Computed values

* tetragonal Li2SrTa2O7 (I4/mmm), free carriers (electrons): r²SCAN + spin-orbit coupling highest power factor over relaxation time (300 K) 7.2 ×10¹⁰ W/(m K² s), highest power factor over relaxation time (600 K) 20 ×10¹⁰ W/(m K² s), highest power factor over relaxation time (900 K) 33 ×10¹⁰ W/(m K² s)
* monoclinic LuNbO4 (C2/m), free carriers (electrons): r²SCAN + spin-orbit coupling Seebeck coefficient at 300 K (doping 1e+18 per cm³) -539 μV/K, Seebeck coefficient at 300 K (doping 1e+19 per cm³) -342 μV/K, Seebeck coefficient at 300 K (doping 1e+20 per cm³) -161 μV/K, Seebeck coefficient at 300 K (doping 1e+21 per cm³) -45 μV/K
* triclinic TeSe (P1), hole carriers: r²SCAN + spin-orbit coupling (remark: The undoped crystal's own electrons and holes change the coefficient by 10 μV/K or more up to 10¹⁸ per cm³ at 600 K and up to 10¹⁹ at 900 K, and the second set's often at heavier doping and lower temperature too. Those values hang on the gap, and on giving electrons and holes the same relaxation time. r2SCAN usually makes a gap too narrow. HSE06 gives these bands a gap of 0.86 eV) Seebeck coefficient at 300 K (doping 1e+18 per cm³) 449 μV/K, Seebeck coefficient at 300 K (doping 1e+19 per cm³) 265 μV/K, Seebeck coefficient at 300 K (doping 1e+20 per cm³) 137 μV/K, Seebeck coefficient at 300 K (doping 1e+21 per cm³) 51 μV/K
* monoclinic Hf2TiNi2Rh2As4 (Pm), at 300 K: DFT (r2SCAN) frequency below which heat is carried in 100 nm grains (50%) 56 cm-1, frequency below which heat is carried in 100 nm grains (90%) 104 cm-1